Calculated properties

Al2AsSb (R3m), (11-20) surface, 18.7 Å film by DFT (LDA) => ionization potential 5.1 eV
Cd2ZnS2Se (Imm2), (010) surface, 12.1 Å film by HSE06@PBE => ionization potential 6.4 eV